DFT results

[r2SCAN] ordered Ga0.75Al0.25P0.25As0.75 (space group P3m1, No. 156): enthalpy of formation = -0.50 eV/atom